diamond cubic Si (Fd-3m, cubic), Cl at an interstitial site paired with a substitutional S impurity, charge 0, spin 1/2, about Cs symmetry, nucleus: Si with 4 Si at 2.35 to 2.36 Å, 3.4 Å from the atom with the most spin by HSE (remark: the isotropic part lacks core polarization) => isotropic ²⁹Si hyperfine parameter A<sub>iso</sub> -33.1 MHz, ²⁹Si anisotropic HFCC A<sub>aniso</sub> (A∥ = A<sub>iso</sub> + 2A_aniso) 1.48 MHz